Computed values

* 2H-zinc sulfide: a thermal average over PBEsol's bands (fitted to HSE06's) m*_cond (electrons, HSE06 bands) 0.208 m_e
* Gd₂O₁₅W₄ [P2₁/c]: r²SCAN+U density 6.24 g/cc, ΔE vs. competing phases 28 meV per atom